crystal, space group, theory, remark, result
Co5ZnGa4 intermetallic, P4/mmm, r²SCAN, -, plasma frequency 3.28 eV; rms Fermi velocity 4.12 ×10⁵ m/s; resistivity times mean free path 20.0 ×10⁻¹⁶ Ω m²; lowest plasma frequency 2.84 eV; highest plasma frequency 3.48 eV; resistivity times mean free path along best axis 17.7 ×10⁻¹⁶ Ω m²
CrRh2Zn intermetallic, Fm-3m, r²SCAN, -, states at the Fermi level 0.37 per eV per atom
potassium thallium mercury sulfide (KTlHgS2), P2/c, r2SCAN+rVV10 shifted to the HSE06 gap, -, refractive index at 589 nm (at 29° from c) 2.52; refractive index at 589 nm (at 29° from a) 2.63; refractive index at 589 nm (along b) 2.72
potassium lead scandium chloride (KPb2ScCl8), P2/m, r2SCAN+rVV10, -, nearest neighbours (Sc–Cl) 2.49 Å; nearest neighbours (Pb–Cl) 2.79 Å; nearest neighbours (K–Cl) 2.99 Å
Ca3GaP, Pnma, r2SCAN+rVV10, -, reflectance (450 nm) 30 %; reflectance (550 nm) 38 %; reflectance (633 nm) 46 %; reflectance (650 nm) 46 %
EuRhIn intermetallic, Pnma, r²SCAN, -, elastic constant (C11) 106 GPa; elastic constant (C12) 58.4 GPa; elastic constant (C13) 55.3 GPa; elastic constant (C22) 97.4 GPa; elastic constant (C23) 78.3 GPa; elastic constant (C33) 123 GPa
V2CoRh intermetallic, P4/mmm, r²SCAN, "metallic, and in good metals electrons carry most of the heat", bulk over shear modulus 2.74; longitudinal sound speed 6.16 km/s; transverse sound speed 3.05 km/s; mean sound speed 3.43 km/s; Debye temperature 439 K; minimum lattice thermal conductivity 1.3 W/(m K)
BaCuFeF7, C2, r2SCAN+U, -, electron density of states mass 14 m_e; effective density of conduction states at 300 K 1.3e+21 per cm³; distance to the next conduction band of its spin 0.00 eV; hole mass 14 m_e; hole density of states mass 10 m_e; effective density of valence states at 300 K 8.1e+20 per cm³